1. alpha-SnO (space group P4/nmm), Au on Sn's site: HSE06 (remark: this method missed its lab check) highest stable defect charge state 0.00 e, lowest value of q among the stable charge states -1 e
2. ScAl7N8 (space group Cm), interstitial Fe, ordered alloy: r2SCAN with HSE06 band edges (remark: a lower state may be missing) highest stable defect charge state 3 e, lowest value of q among the stable charge states -1 e
3. hexagonal boron nitride, substitutional Al on the B site: DD-RSH-CAM (remark: a further charge may be stable) highest stable defect charge state 1 e, lowest value of q among the stable charge states -2 e
4. HZO (HfZrO4) (space group Cmmm), substitutional Si on the Zr site: r2SCAN with HSE06 band edges (remark: a further charge may be stable) highest stable defect charge state 2 e, lowest value of q among the stable charge states 0.00 e
5. paratellurite (tellurium dioxide), interstitial F: DD-RSH-CAM (remark: a lower state may be missing; this method missed its lab check) highest stable defect charge state 1 e, lowest value of q among the stable charge states -1 e
6. quartz-type germanium dioxide, substitutional F on the O site: DD-RSH-CAM (remark: this method missed its lab check) highest stable defect charge state 1 e, lowest value of q among the stable charge states -1 e
7. cubic boron arsenide (space group F-43m), interstitial Al: r2SCAN with HSE06 band edges (remark: a lower state may be missing) highest stable defect charge state 3 e, lowest value of q among the stable charge states 0.00 e
8. ZB indium arsenide, substitutional S on the As site: r2SCAN+rVV10 with HSE06 band edges (remark: a further charge may be stable; this method missed its lab check) highest stable defect charge state 1 e, lowest value of q among the stable charge states 0.00 e
9. Ge_P substitutional impurity in free-standing 2D black phosphorus (phosphorene): dielectric-dependent range-separated hybrid r2SCAN (remark: a charge is only barely stable) most positive thermodynamically stable charge 1 e, smallest stable q (signed) -1 e
10. α-quartz SiO2 (space group P3221), interstitial H: DD-RSH-CAM (remark: this method missed its lab check) highest stable defect charge state 1 e, lowest value of q among the stable charge states -1 e
11. zinc-blende aluminum phosphide (space group F-43m), interstitial Na: DD-RSH-CAM (remark: a lower state may be missing; this method missed its lab check) highest stable defect charge state 1 e, lowest value of q among the stable charge states 0.00 e
12. ZnInGaO4 (space group R3m), interstitial H: DD-RSH-CAM (remark: a lower state may be missing; this method missed its lab check) highest stable defect charge state 1 e, lowest value of q among the stable charge states 0.00 e